tetragonal LaNiAs [I41md, No. 109] | PBEsol+DMFT | largest lasting moment of a d shell in the paramagnet 0.061 μB | largest instantaneous moment of a d shell 0.988 μB | mass enhancement of the quasiparticles 1.180
LaIn2BiTeS3 [Pm] | r2SCAN+SOC | energy of formation -0.94 eV per atom